Crystal; Symmetry; Method; Result
MAB phase manganese aluminum boride; -; DFT-r2SCAN; "abs(C_Q) for Al 3.41 MHz; highest Al NQR frequency 0.972 MHz; electric field gradient V_zz at B -0.43 ×10²¹ V/m²; η_Q(B) 0.29; abs(C_Q) for B 0.418 MHz; highest B NQR frequency 0.212 MHz"
Tl5At2Br3; C2/m; r2SCAN+rVV10; volume 39.1 Å³/atom